Formula, Symmetry, System, Theory, Remark, Result, experiment
TaMo, No. 12, "(010) surface, 6.8 Å film", HISS+SOC, doubtful: it includes the strain energy of another functional's geometry, surface energy σ 3.32 J m-2, -
Nb2PtPd9, No. 123, "neutral platinum on the niobium site, 24-atom cell, from the pure elements", rMS-RPBEl, doubtful: it includes the strain energy of another functional's geometry, E_f 1.73 eV, -
Sr5Ca2, No. 15, -, DFT (PBEsol), -, heat of formation 0.02 eV/atom, -
ScZnIn2, No. 63, "(001) surface, 9.9 Å film", DFT (PBEsol), -, surface energy σ 0.94 J m-2, -
Ba2Ag3Al4Sn, No. 21, -, DFT (r2SCAN), -, density of states N(E) averaged over approximately E_F ± 0.4 eV 0.507 states/eV per atom, -
ZrTiSe2Te2, -, "substitutional phosphorus on the tellurium site (site 4 of 4) in a sheet, 1 in 12", AM05, -, density of states N(E) averaged over approximately E_F ± 0.4 eV 0.288 states/eV per atom, -
Ca2Pd4Ga3Sb, No. 115, -, r2SCAN+SOC, -, density of states N(E) averaged over approximately E_F ± 0.4 eV 0.430 states/eV per atom, -
Li3NbO4, No. 139, -, DFT (PBEsol), -, calculated energy band gap 1.18 eV, -
Cd5ZnS6, Pm, "neutral Cd vacancy (site 5 of 5), 24-atom cell", hybrid DFT (HSE06), -, calculated largest energy gap near the Fermi level 1.739 eV; calculated HOMO-LUMO energy gap ΔE_HL 0.000 eV; net spin magnetisation per cell 2 Bohr magnetons; largest on-site spin moment 0.323 Bohr magnetons, -
Sr2IrAuIn4, Amm2, "(010) surface, 11.2 Å film", BEEF-vdW, -, vacuum work function 3.72 eV, -
Zr3NbTi2Ge4, No. 38, -, SevenNet-0 (machine-learned potential), -, heat of formation -0.73 eV/atom, -
Mg2Si, No. 129, "(100) surface, 4.1 Å film", sX-LDA, doubtful, calculated minimum vertical band gap 0.215 eV, "bulk Mg2Si (antifluorite, Fm-3m): smallest direct gap 2.27 eV (E0 transition at k = 0, tentative assignment, electroreflectance)"
TiMoSi4, No. 12, "(001) surface, 21.2 Å film", DFT (r2SCAN), -, density of states N(E) averaged over approximately E_F ± 0.2 eV 0.469 states/eV per atom, -
Ni6MnFe5, No. 8, -, HSEsol, -, net magnetization 1.92 μB/atom, -
SrGe2As2, R-3m, "sheet, 2 layers", hybrid DFT (HSE06), -, CBM depth below vacuum 3.65 eV, -
RhPoBr, No. 12, -, BEEF-vdW, without LO-TO splitting, top zone-centre optical mode 200 1/cm, -